Simulation summary

According to transition-state theory on optB88-vdW//r2SCAN+rVV10, the reaction HfCl4 → HfCl3* + Cl* at a full inhibitor layer of thiophene (bound by thiophene → C4H4S*; 2.5 per nm²), less one molecule per cell, on bare ruthenium(0001) (1.57 nm² supercell, gas pressure 10 Pa) (remark: not checked against measurements; an unconfirmed saddle; with estimated vibrations) has a lg(r_net / s⁻¹) per site, competing pathways excluded, T = 150 °C of 4.2, a lg(r_net / s⁻¹) per site, competing pathways excluded, T = 250 °C of 4.1 and a lg(r_net / s⁻¹) per site, competing pathways excluded, T = 350 °C of 2.2. At the transition-state theory on r2SCAN+rVV10 level, the reaction O-H* + MoCp2H2 → O-MoH(C5H5)2* + H2 (MoCp2H2 = bis(cyclopentadienyl)dihydridomolybdenum) at a full inhibitor layer of bis(dimethylamino)dimethylsilane (bound by SiMe2(NMe2)2 + H* → SiC4H12N* + C2H7N; 2.1 per nm²) on amorphous SiO₂ surface bearing 4.1 OH groups per nm² (1.45 nm² supercell, gas pressure 10 Pa) (remark: not checked against measurements; a spectator ligand has slipped on or left its metal; an unconfirmed saddle; one patch of a glass that a learned potential made; the separated products may be too high; the slab has a lower form; with estimated vibrations) shows a lg(r_net / s⁻¹) per site, competing pathways excluded, T = 150 °C of -27.7, a lg(r_net / s⁻¹) per site, competing pathways excluded, T = 250 °C of -22.5 and a lg(r_net / s⁻¹) per site, competing pathways excluded, T = 350 °C of -18.9. According to transition-state theory on HSE06-D3(BJ)//r2SCAN+rVV10, the reaction N-[C6H12BO2]* + MoCl5 → N-MoCl4* + [C6H12BO2]Cl at a full inhibitor layer of pinacolborane (bound by HBpin + H* → BC6H12O2* + H2; 1.7 per nm²), less one molecule per cell, on amorphous Si₃N₄ with 4.3 NH₂ and 4.3 NH per 100 Å² of surface (1.16 nm² supercell, gas pressure 10 Pa) (remark: not checked against measurements; its edge-sharing tetrahedra may be unusually reactive; one patch of a glass that a learned potential made; the slab has a lower form; with estimated vibrations) has a lg(r_net / s⁻¹) per site, competing pathways excluded, T = 250 °C of -19.4, a lg(r_net / s⁻¹) per site, competing pathways excluded, T = 400 °C of -15.5 and a lg(r_net / s⁻¹) per site, competing pathways excluded, T = 550 °C of -13.1. At the transition-state theory on optB88-vdW//r2SCAN+rVV10 level, the reaction [C4H11OSi]* + Hf(NMe2)4 → NMe2* + [C4H11OSi]Hf(NMe2)3* (Hf(NMe2)4 = tetrakis(dimethylamido)hafnium) at a full inhibitor layer of methoxytrimethylsilane (bound by SiMe3(OMe) → SiC4H11O* + ½ H2; 2.7 per nm²) on bare W(110) (1.48 nm² cell, gas at 10 Pa) (remark: not checked against measurements; an unconfirmed saddle; the product can fall back, so it assumes a further step that takes 1 s; with estimated vibrations) shows a lg(r_net / s⁻¹) per site, competing pathways excluded, T = 150 °C of -27.5, a lg(r_net / s⁻¹) per site, competing pathways excluded, T = 250 °C of -26.0 and a lg(r_net / s⁻¹) per site, competing pathways excluded, T = 350 °C of -25.0. At the transition-state theory on rev-vdW-DF2//r2SCAN+rVV10 level, the reaction [C5HF6O2]* + HfCp(NMe2)3 → NMe2* + [C5HF6O2]Hf(C5H5)(NMe2)2* (HfCp(NMe2)3 = (cyclopentadienyl)tris(dimethylamido)hafnium) at a full inhibitor layer of hexafluoroacetylacetone (enol) (bound by Hhfac → C5HO2F6* + ½ H2; 2.7 per nm²), less one molecule per cell, on bare copper(111) (1.48 nm² supercell, gas pressure 10 Pa) (remark: not checked against measurements; the product can fall back, so it assumes a further step that takes 1 s; with estimated vibrations) shows a lg(r_net / s⁻¹) per site, competing pathways excluded, T = 150 °C of -16.2, a lg(r_net / s⁻¹) per site, competing pathways excluded, T = 250 °C of -16.1 and a lg(r_net / s⁻¹) per site, competing pathways excluded, T = 350 °C of -15.9. At the transition-state theory on optB88-vdW//r2SCAN+rVV10 level, the reaction [C2H5S]* + HfCp(NMe2)3 → NMe2* + [C2H5S]Hf(C5H5)(NMe2)2 (HfCp(NMe2)3 = (cyclopentadienyl)tris(dimethylamido)hafnium) at a full inhibitor layer of ethanethiol (bound by EtSH + OH* → C2H5S* + H2O; 3.3 per nm²), less one molecule per cell, on amorphous HfO₂ surface bearing 6.7 OH groups per nm² (1.19 nm² supercell, gas pressure 10 Pa) (remark: not checked against measurements; a lower path may exist; from a constrained structure, not a true saddle; one patch of a glass that a learned potential made; the products lie above the transition state; the separated products may be too high; with estimated vibrations) shows a lg(r_net / s⁻¹) per site, competing pathways excluded, T = 150 °C of -4.4, a lg(r_net / s⁻¹) per site, competing pathways excluded, T = 250 °C of -3.6 and a lg(r_net / s⁻¹) per site, competing pathways excluded, T = 350 °C of -4.2. According to transition-state theory on r2SCAN+rVV10, the reaction O-[C4H12NSi]* + WCl5 → O-WCl4* + [C4H12NSi]Cl at a full inhibitor layer of bis(dimethylamino)dimethylsilane (bound by SiMe2(NMe2)2 + H* → SiC4H12N* + C2H7N; 1.8 per nm²) on amorphous Al₂O₃ surface bearing 7.2 OH groups per nm² (1.11 nm² supercell, gas pressure 10 Pa) (remark: not checked against measurements; from a constrained structure, not a true saddle; one patch of a glass that a learned potential made; the slab has a lower form; the true top may be higher; with estimated vibrations) has a lg(r_net / s⁻¹) per site, competing pathways excluded, T = 250 °C of 2.8, a lg(r_net / s⁻¹) per site, competing pathways excluded, T = 400 °C of 2.0 and a lg(r_net / s⁻¹) per site, competing pathways excluded, T = 550 °C of 1.4. According to transition-state theory on optB88-vdW//r2SCAN+rVV10, the reaction O-H* + Ru(tmm)(CO)3 → O-Ru(CO)3(tmm·H)* (Ru(tmm)(CO)3 = tricarbonyl(trimethylenemethane)ruthenium) at a full inhibitor layer of (dimethylamino)trimethylsilane (bound by SiMe3(NMe2) + H* → SiC3H9* + C2H7N; 3.9 per nm²), less one molecule per cell, on amorphous Ta₂O₅ surface bearing 4.7 OH groups per nm² (1.27 nm² supercell, gas pressure 10 Pa) (remark: not checked against measurements; one patch of a glass that a learned potential made; the product can fall back, so it assumes a further step that takes 1 s; the slab has a lower form; with estimated vibrations) has a lg(r_net / s⁻¹) per site, competing pathways excluded, T = 150 °C of -19.1, a lg(r_net / s⁻¹) per site, competing pathways excluded, T = 250 °C of -18.2 and a lg(r_net / s⁻¹) per site, competing pathways excluded, T = 350 °C of -17.6. At the transition-state theory on r2SCAN+rVV10 level, the reaction Ru(EtCp)(NC4H4) → Ru(EtCp)* + NC4H4* (Ru(EtCp)(NC4H4) = (ethylcyclopentadienyl)(pyrrolyl)ruthenium) on bare cobalt(0001) (0.84 nm² supercell, gas pressure 10 Pa) (remark: this method missed its lab check on sticking probabilities; crowded by its periodic images; from a constrained structure, not a true saddle; the adsorbed molecule has a nearly broken bond; the product can fall back, so it assumes a further step that takes 1 s; with estimated vibrations) shows a lg(r_net / s⁻¹) per site, competing pathways excluded, T = 150 °C of -5.7, a lg(r_net / s⁻¹) per site, competing pathways excluded, T = 250 °C of -4.5, a lg(r_net / s⁻¹) per site, competing pathways excluded, T = 350 °C of -3.6 and a lg(r_net / s⁻¹) per site, competing pathways excluded, T = 450 °C of -3.0.